DFT results

Compound, Case, Theory, Remark, Result
InGaZnO4 in a low-density amorphous state at 5.24 g/cm³, "Ga atom (bonded to 4 O; 3.27 Å from the defect) at an O vacancy holding one H (charge -1; as H on metal; the missing O was bonded to 1 Ga and 2 Zn; nearest metals Zn at 1.3 Å, Zn at 1.6 Å, Ga at 1.7 Å, In at 3.1 Å and Zn at 3.5 Å)", HSE06 on r2SCAN geometries, "such values missed their lab check; a learned potential made the glass; metals trap two of the electrons, and in HSE06 such forms are almost never as stable as charge +1", quadrupole coupling C_Q of ⁷¹Ga 17.4 MHz
CH3-terminated α-cristobalite SiO2(101) (4.9 Si-CH3/nm²), "C atom (in C5H8O2; bonded to O and 2 C, and to C of the surface) of reacted acetylacetone (enol) (turned into C6H11O2 (with CH3 from the slab, on Si)), coverage 0.61 × 10¹⁴ cm⁻²", HSE06 ΔSCF on r2SCAN+rVV10 geometries, "its lab check passed, but had no case like this; other products may be lower", "core-level C 1s binding energy (from the vacuum level of the adsorbate-free surface, calibrated to one measured line) 291.76 eV"